reaction ScHCp2* + H* → ScCp2* + H2* on Al/Sc-terminated Al3Sc(111) by rev-vdW-DF2 (remark: this method missed its lab check; only an estimate, as no saddle converged) → E_a relative to separately adsorbed reactants 1.18 eV
surface reaction C2H5* + O* ⟶ CH3CH* + OH* on the Co(0001) slab by optB88-vdW//rev-vdW-DF2 (remark: the same calculation in rev-vdW-DF2 missed its lab check) → E_a relative to separately adsorbed reactants 1.19 eV
alpha-quartz silicon dioxide, O–Ge defect pair (O_i–Ge_Si), charge +2, spin 1, about C1 symmetry, nucleus: O with 1 O at 1.22 Å, part of the defect and with the most spin by DFT-HSE06 → oxygen-17 hyperfine interaction tensor eigenvalue closest to zero 73.2 MHz, ¹⁷O A-tensor eigenvalue of intermediate magnitude -87.3 MHz, ¹⁷O HFC principal value A_ii (greatest in magnitude) -102 MHz, core-polarisation term of the isotropic ¹⁷O HFCC 91.2 MHz
the gas-phase dissociative ionization e⁻ + AsI2 → AsI⁺ + I + 2 e⁻ by r²SCAN-D4//ωB97X-D3(BJ) (remark: not checked against measurements) → 0 K thermochemical limit for the reaction 10.54 eV
pair of neutral Mn and Cd atoms in vacuum, lowest electronic state found, spin-unrestricted by scalar-relativistic r²SCAN → number of unpaired electrons (n_α − n_β) at r = 0.35 Å 1, number of unpaired electrons (n_α − n_β) at r = 0.4 Å 1, number of unpaired electrons (n_α − n_β) at r = 0.45 Å 1, number of unpaired electrons (n_α − n_β) at r = 0.5 Å 3, number of unpaired electrons (n_α − n_β) at r = 0.6 Å 3, number of unpaired electrons (n_α − n_β) at r = 0.7 Å 3
the gas-phase dissociative electron attachment e⁻ + AsO2F → AsO2 + F⁻ by PBE0-D3(BJ)//ωB97X-D3(BJ) (remark: not checked against measurements) → 0 K thermochemical limit for the reaction 0.49 eV
In-Ga-Zn oxide (amorphous, 4:1:1 metal atomic ratio), Ga atom (with a share of the trapped electrons; neighbours O at 1.94, 1.95, 1.97 and 2.19 Å; nearest metal In at 2.81 Å; 1.69 Å from the defect) at an O vacancy holding one H (charge -1; as H on metal; the missing O was bonded to 3 In and 1 Zn; nearest metals Ga at 1.7 Å, In at 1.7 Å, In at 2.5 Å, In at 2.9 Å and Zn at 3.2 Å) by LAK on r²SCAN geometries (remark: such values missed their lab check; a learned potential made the glass; metals trap two of the electrons, and in HSE06 such forms are almost never as stable as charge +1; the sign means little, as η is near 1) → ⁷¹Ga QCC (C_Q) -9.7 MHz, quadrupolar asymmetry parameter η_Q 0.97
freestanding (101)-oriented tetragonal ZrO2 (P42/nmc) thin film with a thickness of 5 cation layers, indexed on a 3.6 × 3.6 × 5.2 Å cell, with 1 HF taken up on each face per 45 Å² cell by r²SCAN+rVV10 (remark: not checked against measurements) → layer-averaged bond length for cation layer 1 (layer 1 outermost, both faces averaged) 2.127 Å, layer-averaged bond length for cation layer 2 (layer 1 outermost, both faces averaged) 2.159 Å, layer-averaged bond length for cation layer 3 (layer 1 outermost, both faces averaged) 2.159 Å
one Mg atom on free-standing monolayer 1T-TiS2 with one S vacancy in the upper face by r²SCAN+rVV10 (remark: not checked against measurements; a trap on the path costs more to leave; assumes that the spin changes freely) → out-of-plane diffusion barrier across the sheet from the top side, from the landing site 1.60 eV, E_a for penetration of the sheet from below, from the landing site 2.26 eV
cubic indium(III) phosphide [F-43m], Shockley partial of 30° character, Burgers vector 1/6⟨112⟩, line along ⟨110⟩, glide plane (111), core structure: glide set, unreconstructed, dipole array with cores 20 Å apart by HSE06 on r²SCAN geometries (remark: the same calculation in r2SCAN missed its lab check; the cell has little or no gap, so it may not be converged; the structures' cores lie at unlike spacings) → core energy relative to the lowest-energy core structure in r2SCAN, average of the In and P cores 0.076 eV/Å
slab model of the orthorhombic Pbcn Hf0.5Zr0.5O2 (111) surface (free-standing, 5 cation layers), indexed on a 4.9 × 5.7 × 5.2 Å cell, Hf and Zr in alternate planes, with 4 H2O taken up on each face per 48 Å² cell by PBEsol on r²SCAN+rVV10 geometries (remark: not checked against measurements) → energy with respect to the bulk monoclinic (P21/c) phase and isolated H2O at 0 K 24.4 meV per cation, E_rel of the parent crystal (reference: bulk monoclinic P21/c) 146.2 meV per cation
a shorted capacitor of tetragonal (P4mm) KNbO3 (001) between Rh-ended RhAl(001) electrodes, 17 cation planes thick, ending in KO, CsCl-type RhAl strained to fit the film, abrupt single-domain model by LDA on r²SCAN+rVV10 geometries (remark: the same calculation in r2SCAN+rVV10 missed its lab check; the electrode is strained by up to 5.6%; carriers spilled into the film in r2SCAN+rVV10, so barriers and fields reflect a pinned band edge, not the interface; includes any change in the interface's bonding) → ΔΦ_B for electrons (P away from electrode − P toward electrode) 0.78 eV
an adatom of Co on free-standing monolayer h-BN by DFT-HSE06 (remark: the conduction band edge is a weakly bound state; such values missed their lab check) → (0/+1) defect level below the bottom of the conduction band 3.74 eV, (−1/0) defect level below the bottom of the conduction band 0.75 eV
non-crystalline Ga2O3, O atom (neighbours Ga at 1.86 Å (which has 5 O), Ga at 1.88 Å (4 O), Ga at 1.90 Å (5 O)), defect-free, quenched sample 4, rearranged to a lower form, 1 eV broadening, energy scale calibrated to ZnO's measured peak by r²SCAN with half a core hole (remark: such values missed their lab check; a learned potential made the glass) → rising-edge energy at 0.25 Mb in the O K-edge absorption spectrum 533.16 eV, O K-edge XAS centroid (528–548 eV) 539.70 eV, O K-edge XAS peak position (1st of 5 peaks) 534.5 eV, E_peak (O K-edge XAS, 2nd of 5 peaks) 537.3 eV, energy position of peak 3 of 5 in the O K-edge absorption spectrum 539.4 eV, O K-edge XAS peak position (4th of 5 peaks) 541.5 eV
In-Ga-Zn oxide (amorphous, 2:2:1 metal atomic ratio), O atom (bonded to 1 In and 2 Ga at 1.82 to 2.15 Å), defect-free, quenched sample 5 by HSE06 on r²SCAN geometries (remark: such values missed their lab check; a learned potential made the glass) → C_Q(¹⁷O) 5.46 MHz
TiBr4 adsorbed on the hydroxylated (0001) surface of α-Al2O3, with 15.3 bridging OH groups per nm², coverage 0.73 per nm², intact by r²SCAN+rVV10 (remark: not checked against measurements) → adsorption energy, defined as E(adsorbate/surface) − E(surface) − E(free adsorbate) -1.51 eV
amorphous In2O3, In atom (with a share of the trapped electrons; neighbours O at 2.07, 2.13 and 2.32 Å; nearest metal In at 2.99 Å; 2.37 Å from the defect) at an O vacancy holding one H (charge -1; as H on metal; the missing O was bonded to 3 In; nearest metals In at 2.1 Å, In at 2.4 Å, In at 2.5 Å, In at 3.2 Å and In at 3.6 Å) by DFT-r2SCAN (remark: not checked against measurements; a learned potential made the glass; it may ionize in a larger cell; metals trap two of the electrons, and in HSE06 such forms are almost never as stable as charge +1; includes a lasting rearrangement of the glass; without the cell's charged background, about 0.2 eV higher per unit of positive charge; with the core hole its sign may differ) → In 1s binding energy shift without final-state effects, relative to the In average in the defect-free film 0.12 eV, In 1s binding energy shift without final-state effects, relative to the same atom in the absence of the defect 0.04 eV
amorphous InGaZnO4 of low density (4.75 g/cm³), Zn atom (bonded to 4 O at 1.92 to 2.00 Å), defect-free, quenched sample 4 by DFT-r2SCAN (remark: such values missed their lab check; a learned potential made the glass) → ⁶⁷Zn quadrupolar coupling constant C_Q -18.5 MHz, quadrupolar asymmetry parameter η_Q 0.85
W(110) with 0.9×10¹⁴ cm⁻² F adsorbed on the terrace, etch step *WF3 + *F → WF4(g) (the W is an adatom, and takes F from the terrace), 1.13 nm² cell by rev-vdW-DF2//r²SCAN+rVV10 (remark: not checked against measurements; a structure isn't fully relaxed) → effective barrier including desorption, defined as the largest rise from any state to a later state 4.59 eV
gas-phase reaction YCp3(PH3) → YCp3 + PH3 by a collision-limit estimate on r²SCAN-D4//PBE0-D3(BJ) (remark: not checked against measurements) → maximum possible log10 k∞ at 200 °C, k∞ in s⁻¹ 11.9, maximum possible log10 k∞ at 300 °C, k∞ in s⁻¹ 12.8
short-circuited TiN(111)/wz-Al0.67Sc0.33N(0001)/TiN(111) heterostructure with each electrode terminated by its Ti plane, 8 cation planes thick, ordered alloy with zigzag chains of the rarer cation, rock-salt TiN strained to fit the film, single domain, with 1/3 N added for each outermost cation at its top interface, polarized away from the top interface by TASK on r²SCAN+rVV10 geometries (remark: not checked against measurements; the electrode is strained by up to 5.6%; an interface reacted; carriers spilled into the film in r2SCAN+rVV10, so barriers and fields reflect a pinned band edge, not the interface) → ΔΦ_Bn (top interface, vs. stoichiometric interface) -1.24 eV
reaction Ir(Me-amd)(CO)2* + O* → Ir(Me-amd)(CO)* + CO2* on Ir(111), Me-amd: N,N'-dimethylacetamidinate by r²SCAN+rVV10//rev-vdW-DF2 (remark: the same calculation in rev-vdW-DF2 missed its lab check) → E_a relative to separately adsorbed reactants 1.52 eV
a single Ni adatom on one layer of pseudomorphic Ni on Cu(111) by transition-state theory on RPBE with PBEsol's prefactor (remark: not checked against measurements; the added element's arrangement is assumed) → Γ_hop per path in the easiest direction at 25 °C 7e+10 s⁻¹, Γ_hop per path in the easiest direction at 100 °C 1.5e+11 s⁻¹
O vacancy in amorphous In–Ga–Zn–O with a cation ratio In:Ga:Zn of 1:1:2, 162-atom sample no. 8 by DFT-r2SCAN (remark: a learned potential made the glass; not checked against measurements; corrected for the glass's own relaxation) → long-range diffusion barrier relative to the most stable site, q = +2 1.02 eV
the gas-phase reaction AlH2(NH2) → AlH + NH3 by PBE0-D3(BJ) (remark: not checked against measurements) → ΔH‡_298K for a single step 283.2 kJ mol⁻¹, ΔS^‡ for one step at 298 K, 1 bar 10 J/(mol K)
the second intermediate in the aqueous cleavage of the Ge-O bond of Ge(OH)3-OSiH3 (a cluster model of SiGe's oxide) by HCl, 3 further explicit waters, etchant at 1 mol/L, its parts already together, associative path; at this point: adduct by ωB97M-V/SMD//B3LYP-D4 → Ge-O Wiberg bond order (bond to the leaving group) 0.38, IAO charge on the central Ge atom 1.60 e, partial charge on the leaving oxygen from intrinsic atomic orbital analysis -0.84 e, Wiberg bond order (WBO) of the new germanium–chlorine bond 0.67
aluminum nitride, N-on-Al antisite (N_Al), charge -1, spin 1/2, about Cs symmetry, nucleus: Al with 4 N at 1.87 to 1.95 Å, 2.33 Å from the atom with the most spin, mean of 2 alike by DD-PBE0 on HSE06 geometries (remark: the isotropic part lacks core polarization) → ²⁷Al Fermi contact coupling A_iso 12.4 MHz, ²⁷Al anisotropic hyperfine constant b (A∥ = a + 2b) 1.73 MHz
polar Pca2₁ Hf0.5Zr0.5O2 containing Mg on 3.12% of cation sites together with compensating O-site vacancies on 1.56% of O sites, (111) film at +2% biaxial strain, one quasi-random Zr16Hf15MgO63 cell, uniform polarization reversal with the polar and spacer layers swapping roles by DFT-r2SCAN (remark: not checked against measurements; another path to the same state is lower) → transition-state energy for polarization switching, relative to the initial polar state 45.7 meV per formula unit
O-deficient site (V_O) with added N close to the a-Al2O3/a-InGaZn4O7 interface, 1.9 Å into the amorphous Al2O3 from interface 1 by DFT-HSE06 (remark: one site in one model; a lower structure may be missing; includes a wider rearrangement of the stack; its depth differs with its charge; not checked against measurements) → N binding energy at fixed charge state q = +2 (free-atom reference, positive = bound) 0.72 eV
polar Pca2₁ HfO2 containing Y on 6.25% of cation sites together with compensating O-site vacancies on 1.56% of O sites, (111) film at 0% biaxial strain, one quasi-random Hf30Y2O63 cell by DFT (LDA) (remark: not checked against measurements) → ε_r^S (static, mean) 21.2, static relative permittivity ε_r along the film normal at constant strain 21.0, direction-averaged optical permittivity 5.09, ε_aa(0) at fixed strain, a being the long axis 18.9, strain-clamped static dielectric constant ε_bb 23.0, clamped static relative permittivity along the polar axis c 21.8
gas-phase dissociative ionization e⁻ + AlCl3(PMe3) → AlCl2(PMe3) + Cl⁺ + 2 e⁻ by B2GP-PLYP-D3(BJ)//ωB97X-D3(BJ) (remark: not checked against measurements) → 0 K thermochemical limit for the reaction 18.17 eV
gas-phase dissociative electron attachment e⁻ + CF3CH2CHF2 → CHF2CH2⁻ (as loosely held pieces) + CF3, parent molecule: 1,1,1,3,3-pentafluoropropane by PBE0-D3(BJ)//ωB97X-D3(BJ) (remark: not checked against measurements) → 0 K thermochemical limit for the reaction 2.36 eV